{"formula": "monoclinic AlCaNi3Zn", "sg": "P2/m", "xc": "r²SCAN+rVV10", "formation energy per atom [eV per atom]": -0.32}
{"formula": "Ag2Au2SnSb", "sg": "P4mm", "xc": "WC", "remark": "doubtful: it includes the strain energy of another functional's geometry", "ΔH_mix relative to Ag4SnSb (P4mm) and Au4SnSb (P4mm) [meV/atom]": -74.17}